Calculations on a (001)-oriented ZnTlCl3 surface [C2/m] (14.6 Å thick) with HSE12 (remark: doubtful: the cell may not be fully relaxed) yield an electron affinity (EA) of 2.44 eV.
Calculations on a slab cut parallel to the (010) plane of TaFeSr2O6 (roughly 11 angstroms thick) with HSE06 hybrid DFT (remark: not the ground state) yield an electron affinity (EA) of 3.59 eV.
With r²SCAN+D3(BJ), we obtain for a (11-20)-oriented Lu2O2Se surface [P63/mmc] (3.7 Å thick) an electron affinity (EA) of 3.05 eV.
Calculations on a slab cut parallel to the (010) plane of BiScS2 (t_film ≈ 7 Å, surface ∥ parent {11-20}_hex, Lu replacing the outermost Sc) with r2SCAN meta-GGA yield an electron affinity (EA) of 3.61 eV.
With mBEEF, we obtain for a (11-20)-oriented PdBaSbO6 surface [P312] (10.5 Å thick) an electron affinity (EA) of 7.10 eV.
With r2SCAN meta-GGA, we obtain for a (10-10)-oriented BiPbK surface [P63mc] (4.0 Å thick) an electron affinity (EA) of 3.84 eV.
Calculations on a (0001)-oriented Sc2Te3 surface [R-3c] (6.6 Å thick) with DFT (PBEsol) yield an electron affinity (EA) of 4.36 eV.
With HSE12s, we obtain for the (100) surface of RuIr2Cu2Al4 [I-4m2] (4.0 Å film) an electron affinity (EA) of 4.30 eV.
Calculations on a (0001)-oriented NpCl3 surface [P63/m] (6.3 Å thick) with HSEsol yield an electron affinity (EA) of 2.69 eV.
Calculations on a (100)-oriented BiCaS2Cl surface [C2/m] (19.7 Å thick) with DFT (PBEsol) yield an electron affinity (EA) of 4.14 eV.
Calculations on a (110)-oriented BaKSb surface [F-43m] (14.4 Å thick) with DFT-LDA yield an electron affinity (EA) of 2.57 eV.
With HSE06+D3, we obtain for a 2D sheet of PtSn2S6 [C2/m] (thickness of 2 layers) an electron affinity (EA) of 4.53 eV.